Calculated properties

Within the tool for HSE06 with many-body dispersion, monoclinic ZrCl4 (zirconium tetrachloride) in P2/c (scheme: MBD-FI, parts: chains) is found to have a binding energy of chains in HSE06 without a dispersion term of -24 meV/Å.